Calculated properties

Formula & Space group & System & Theory & Electron potential-energy step across the fault, towards the cation face [eV] \\
\hline
GaSb & F-43m & (111) coherent twin boundary, ortho-twin & PBEsol on r2SCAN geometries & -0.008 \\